Simulation summary

Formula  Space group  Theory  Result
V4Cr3  R-3m  r2SCAN  ε$_2$^inter(3 eV) 26; ε$_2$^inter(5 eV) 9.3
LaAu$_3$Sn  Cmcm  r2SCAN  ε$_2$^inter(0.5 eV) 85; ε$_2$^inter(0.75 eV) 58; ε$_2$^inter(1 eV) 36; ε$_2$^inter(1.25 eV) 25; ε$_2$^inter(1.5 eV) 19; ε$_2$^inter(2 eV) 17
ScPtP  Pnma  r2SCAN  ε$_2$^inter(3 eV) 16; ε$_2$^inter(5 eV) 8.3
SrIrGaSn  R3m  r2SCAN  ε$_2$^inter(3 eV) 6.1; ε$_2$^inter(5 eV) 5.5